Formula & Space group & Functional & Remark & Result \\
\hline
Ca$_4$Ir$_2$Ru & No. 12 & r2SCAN & - & formation energy -0.3 eV per atom \\
Ag$_2$CuMg$_4$ & No. 166 & r2SCAN & - & colour CIELAB (L*) 85; colour CIELAB (a*) 6; colour CIELAB (b*) -8; colour CIELAB (C*) 10 \\
C$_8$H$_{22}$MnSi$_2$ & No. 2 & r²SCAN+rVV10 & - & electron effective mass 5.30 electron masses \\
InLa$_2$Sn$_9$ & No. 123 & r2SCAN & - & permittivity at 633 nm (ε1) -25; permittivity at 633 nm (ε2) 24 \\
Al$_2$RuSc$_5$ & No. 55 & r2SCAN & - & volume 20 Å³ per atom \\
Au$_2$InSbSe$_4$ & No. 1 & r²SCAN+rVV10 & - & elastic constant (C24) -18.0 GPa; elastic constant (C25) -1.8 GPa; elastic constant (C26) -1.0 GPa; elastic constant (C34) -4.8 GPa; elastic constant (C35) -2.5 GPa; elastic constant (C36) -2.7 GPa \\
Bi$_2$INdO$_4$ & No. 123 & r2SCAN & 4f levels left out & gap slope with pressure 95.2 meV/GPa; computed gap slope with log volume -5.95 eV; computed least direct gap slope with log volume -6.53 eV; hydrostatic bulk modulus 62.5 GPa \\
Hf$_4$N$_3$S & No. 194 & r2SCAN & - & nearest neighbours (Hf–N) 2.23 Å; nearest neighbours (Hf–S) 2.61 Å \\
CaPtZn & No. 194 & r2SCAN & - & field gradient Vzz (Ca) -1.48 ×10²¹ V/m²; field gradient's asymmetry (Ca) 0.00; quadrupole coupling size (Ca) 1.46 MHz; highest NQR line (Ca) 0.313 MHz; field gradient Vzz (Zn) 9.65 ×10²¹ V/m²; field gradient's asymmetry (Zn) 0.00 \\
AuOSeY & No. 67 & r²SCAN+SOC & - & r2SCAN gap with the coupling 0.67 eV \\
RbAg2(CO3)2 & P-1 & r2SCAN & - & nearest neighbours (C–O) 1.27 Å; nearest neighbours (Ag–O) 2.13 Å; nearest neighbours (Rb–O) 2.81 Å \\
O$_{15}$Sr$_5$Ti$_4$Zr & No. 123 & r2SCAN & - & electrons per atom (filled shells, Zr 4d) 1.8; band centre from the valence band top (filled shells, Zr 4d) -3.36 eV; electrons per atom (filled shells, Ti 3d) 2.0; band centre from the valence band top (filled shells, Ti 3d) -3.30 eV; electrons per atom (filled shells, O 2p) 5.1; band centre from the valence band top (filled shells, O 2p) -2.21 eV \\
HoAgPb & P63mc & r2SCAN & - & states at the Fermi level per eV per atom of its element (Ho 5d) 0.24; states at the Fermi level per eV per atom of its element (Ag 4d) 0.022; states at the Fermi level per eV per atom of its element (Pb 6s) 0.005; states at the Fermi level per eV per atom of its element (Pb 6p) 0.078 \\
AuNiPdSn & No. 216 & r2SCAN & - & colour CIELAB (L*) 76; colour CIELAB (a*) -1; colour CIELAB (b*) 1; colour CIELAB (C*) 2 \\
ILa$_5$Pb$_3$ & No. 193 & r2SCAN & - & states at the Fermi level per eV per atom of its element (La 5d) 0.63; states at the Fermi level per eV per atom of its element (La 4f) 0.053; states at the Fermi level per eV per atom of its element (Pb 6s) 0.003; states at the Fermi level per eV per atom of its element (Pb 6p) 0.11; states at the Fermi level per eV per atom of its element (I 5p) 0.021 \\
B$_6$Ca$_3$Ir$_8$ & No. 69 & r2SCAN & - & electrons per atom (filled shells, Ir 5d) 8.0; band centre from the Fermi level (filled shells, Ir 5d) -3.49 eV; electrons per atom (filled shells, B 2p) 2.6; band centre from the Fermi level (filled shells, B 2p) -4.67 eV \\